Calculated properties

crystal & space group & system & theory & remark & result \\
\hline
Ni₄Pt₄Ge₅Si₃ & Cm & neutral V_Ge (site 3 of 4), 32-atom simulation cell & r2SCAN+rVV10 & - & mean density of states in a window of roughly ±0.4 eV centred on E_F 0.316 states/eV per atom \\
In₄LaSr₃ & P4/mmm & - & r2SCAN+SOC & - & mean density of states in a window of roughly ±0.4 eV centred on E_F 0.540 states/eV per atom \\
Al₃Ga₂Zn₂ & P-1 & neutral V_Al (next to 6 Al, 3 Ga and 3 Zn), 28-atom simulation cell, with respect to the elemental phases & PET-OMat-S (machine-learned potential) & doubtful: it relaxed to a cell whose proportions differ from the given one's by over 8% & defect formation enthalpy ΔH_f 0.2 eV \\
Ir₃Mn(11-20) & P-6m2 & thickness t = 6.7 Å & DFT (r2SCAN) & doubtful: it includes the strain energy of another functional's geometry & surface formation energy 2.4 J/m² \\
AuRbCsCl(11-20) & R3m & thickness t = 7.2 Å & r2SCAN+D3(BJ) & - & surface formation energy 0.3 J/m² \\
Pt₂TiSe₃Te₃ & P3m1 & Cl_Te (site 3 of 3), 1/12 substitution & rVV10 & - & ΔE_sub -0.2 eV \\
CaKP & P4/nmm & - & hybrid DFT (HSE06) & - & cell length a 5.021 Å; cell parameter along the c axis 7.490 Å; ρ 1.937 g/cm³; mean NN distance 2.998 Å; mean separation ⟨d⟩ between phosphorus and its 5 closest neighbors 2.951 Å \\
RhCu3 & I4/mmm & Ag substituting for Cu (site 1 of 2), 1 in 24 & hybrid DFT (HSE06) & - & mean density of states in a window of roughly ±0.4 eV centred on E_F 0.354 states/eV per atom \\
AgLaSeTe & P2₁/c & neutral Se_Te, 32-atom simulation cell, with respect to the elemental phases & DFT (LDA) & doubtful: it includes the strain energy of another functional's geometry & defect formation enthalpy ΔH_f -0.1 eV \\
Na₄H₄Cl₅F₃ & Cm & - & DFT (PBEsol) & - & formation energy referenced to the Pnnm phases of NaHF₂ and NaHCl₂ 20.07 meV per atom \\
Cu₁₀Ni₃Co & C2 & - & MACE-MPA-0 (machine-learned potential) & - & bulk modulus B 144 GPa \\
AlScCu₂S₂Se₂ & C2 & - & PET-OMat-S (machine-learned potential) & - & cell volume per atom 22 Å^3/atom \\